First-principles data

compound & case & functional & remark & separation of cation layers 7 and 8 (layer 1 at the face with positive polarization charge) [angstrom] \\
\hline
free-standing Hf0.5Zr0.5O2 slab (parent phase: polar orthorhombic Pca21, orientation: (011), cation layers: 8) & polar axis c, Hf and Zr in alternate planes, at +1.5% biaxial strain, with 1 × (OH⁻ added on the positive face and H⁺ added on the negative face) per 39 Å² cell & r²SCAN+rVV10 & not checked against measurements & 1.565 \\